Calculated properties

Task: estimate the HSE06-D3(BJ)//r2SCAN+rVV10 result for the reaction CBr4(g) → CBr3* + Br* (dissociative adsorption; CBr3 goes to the In atom and Br to the N atom) at two bonded surface atoms (bare In and bare N) on clean InN (10-10) facet (1.61 nm² cell) (remark: r2SCAN+rVV10 missed its lab check on barriers).
Answer: activation barrier relative to the adsorbed state 0.63 eV, transition-state energy relative to the separated reactants -0.71 eV and backward reaction barrier 1.53 eV

Task: estimate the DD-RSH-CAM result for a vanadium-for-Dy substitution in bixbyite Dy2O3 (on the 24d site with 6 O neighbours at a mean 2.28 Å) (remark: this method missed its lab check).
Answer: maximum stable charge state, q_max 2 e and minimum stable charge q_min -1 e

Q: What does r2SCAN+rVV10 give for polar orthorhombic (Pca21) ZrO2 with Sc on 6.25% of the cation sites and W on 3.12% of the cation sites (stress-free, one quasi-random Zr29Sc2WO64 cell)?
A: The mean Z* of Sc is 4.09 e, the mean Z* of Zr is 5.38 e, the mean Z* of W is 6.78 e and the mean Z* of O is -2.67 e.

Q: What does LAK on r2SCAN geometries give for a Ga atom (bonded to 4 O; 3.74 Å from the defect) at an O vacancy (charge +2; the missing O was bonded to 2 Ga and 1 Zn; nearest metals Ga at 2.5 Å, Zn at 2.7 Å, Ga at 2.7 Å, Ga at 2.9 Å and Ga at 3.1 Å) in a-InGaZnO (In:Ga:Zn = 1:2:1) (remark: such values missed their lab check; a learned potential made the glass)?
A: The C_Q(⁷¹Ga) is -22.8 MHz.

Q: What does a mean-field microkinetic model on r2SCAN+rVV10//rev-vdW-DF2 (worse than guessing on published processes) give for Ni2Al3 growth by thermal ALD on the aluminum-terminated (10-11) surface of Ni2Al3 with Ni(C3H5)(C5H5) as the first precursor and Al(CH3)3 as the second (doses: 10 Pa for 2 s then 100 Pa for 10 s, with 5 s purges) (remark: this model missed its lab check; growth from the precursor alone may be false; the model has no sink for the precursor's carbon, so any that stays limits growth; the cycles deposit an excess of the co-reactant's metal, with solid C favoured; the co-reactant alone keeps depositing its own metal)?
A: The net number of Al atoms deposited per unit area per cycle at 400 °C is 68 atoms/nm² and the net number of Ni atoms deposited per unit area per cycle at 400 °C is 0.00 atoms/nm².

Task: estimate the HISS result for interstitial N paired with a Ge-for-Ga substitution (N_i–Ge_Ga) in wurtzite GaN (net spin 1 μB at charge +1 and 0 μB at charge 0) (remark: such values missed their lab check).
Answer: Franck–Condon energy EFC in final charge state +1, from the ground-state geometry of initial charge state 0 0.85 eV, Huang–Rhys factor in charge state +1, starting from the geometry of charge state 0 18, effective phonon energy at charge +1, +1/0 configuration coordinate 42 meV, Franck–Condon energy EFC in final charge state 0, from the ground-state geometry of initial charge state +1 0.74 eV, Huang–Rhys factor in charge state 0, starting from the geometry of charge state +1 17 and effective phonon energy at charge 0, +1/0 configuration coordinate 39 meV

Q: What does RPBE give for Mn occupying Si sites at the coincidence-lattice interface of tetragonal MoSi2(110) against Ta-terminated TaN(0001) (WC structure) (one solute atom per 0.71 nm², matched at 4:9 surface cells, rotated by 0.1°, TaN strained by 2.8% and 2.5%) (remark: the same calculation in r2SCAN missed its lab check; an idealized interface, with no sites tried inside the TaN; the conductor would break within itself first)?
A: The change in ideal work of separation per segregant atom, Rice-Wang thermodynamic model, segregant on the MoSi2 fracture surface (negative if embrittling) is -0.27 eV.

Q: What does PBE0-D3(BJ)/SMD//B3LYP-D4 with no outer waters give for the aqueous conversion of [MoO(C3H2O4)(OH)(H2O)2] (distorted octahedral, doublet, ligand bound by 2 carboxyl O) to [MoO(C3H3O4)(OH)2(H2O)2] (octahedral, doublet, ligand bound by 1 carboxyl O, protonated at carboxyl O) (balanced by liquid water; ligand, in any protonation state: malonate) (remark: not checked against measurements)?
A: The Gibbs energy change under standard-state conditions at 25 °C is 7.7 kJ mol⁻¹.

Q: What does r2SCAN+rVV10 give for the etch step HCl(g) → Cl (on 1 Zr) + H (on 1 O) (HCl splitting its H-Cl bond, starting over Zr and O) on hydroxylated monoclinic ZrO2(001) (7.5 nm⁻² bridging OH) (1.07 nm² cell) (remark: not checked against measurements)?
A: The reaction energy ΔEr (product relative to isolated reactants) is -1.53 eV.

Q: What does HISS give for interstitial O in amorphous In-Ga oxide (In:Ga = 1:5) (at a site where it rests at charge 0 as a peroxide ion, with O bonded to Ga at 2.00 Å, Ga at 2.02 Å, and O bonded to Ga at 1.86 Å, In at 2.52 Å) (remark: a learned potential made the glass; not checked against measurements, and a related check on crystals missed; a single hole may be bound too weakly; one site in one model; includes a lasting rearrangement of the glass)?
A: The effective electron correlation energy (U) is -1.68 eV.

Q: What does r2SCAN on r2SCAN+rVV10 geometries give for intact adsorbed SiI4 on HfO2 (amorphous, 6.7 surface OH per nm²) (coverage 0.84 per nm²) (remark: one small patch, and a learned potential made the glass; at best metastable, as a reacted form is lower)?
A: The ΔE_vac relative to the adsorbate-free surface is 1.57 eV.

Q: What does rev-vdW-DF2 give for RuOF4 on Ru(0001) with 7.9 preadsorbed CO per nm² (1.02 nm² cell)?
A: The adsorbate net charge from Bader charge analysis is -1.69 e, the change in work function due to adsorption is 0.70 eV and the highest-frequency harmonic mode of the adsorbate is 608 1/cm.

Task: estimate the r2SCAN+rVV10//rev-vdW-DF2 result for the reaction IrF6* → IrF5* + F* on Al/Ir-terminated IrAl(110) precovered with 15.6 Ir per nm² (1.02 nm² cell) (remark: the same calculation in rev-vdW-DF2 missed its lab check on clean surfaces' barriers; DFT didn't follow the whole path).
Answer: energy barrier for the surface reaction from the adsorbed initial state 0.39 eV, TS energy vs. gas-phase reactant -2.42 eV and ETS(covered) − ETS(clean), both relative to the gas phase 2.09 eV

Q: What does r2SCAN+rVV10 give for atomic H on a single PtS2 sheet (1T polytype, isolated adatom)?
A: The adatom–S bond length (shortest) at the lowest-barrier diffusion transition state is 1.71 Å, the vertical distance above the clean surface's outermost atom at the saddle of the minimum-barrier hop is 0.70 Å, the Bader charge at the saddle point of the lowest-barrier hop is 0.13 e and the adatom spin moment magnitude (Hirshfeld) at the lowest-barrier hopping saddle point is 0.07 μ_B.

Task: estimate the rev-vdW-DF2 on r2SCAN+rVV10 geometries result for one Cl2 molecule in amorphous TiSi2O6 (at one cell's lowest site, centred 2.98 Å from the nearest atom of the undisturbed glass, closest contact Cl to O 3.22 Å) (remark: not checked against measurements; a learned potential made the glass; bonds of the glass change; for the intact gas, which may also react with the glass).
Answer: insertion energy (from the gas phase, negative when bound) -0.47 eV

Q: What does DFT-r2SCAN give for an O atom (bonded to 3 Ga; 2.26 Å from the defect) at interstitial H (charge -1; as a hydroxyl; nearest metals Ga at 2.2 Å, Zn at 2.5 Å, Ga at 2.5 Å, Ga at 2.7 Å and Ga at 3.1 Å) in amorphous Ga-Zn-O with Ga:Zn = 5:1 (remark: not checked against measurements; a learned potential made the glass; metals trap two of the electrons; includes a lasting rearrangement of the glass; without the cell's charged background, about 0.2 eV higher per unit of positive charge; with the core hole its sign may differ)?
A: The O 1s BE shift (initial state only) vs. mean O BE of the defect-free film is -0.22 eV and the O 1s binding energy shift in the initial-state approximation, relative to the same atom without the defect is -0.10 eV.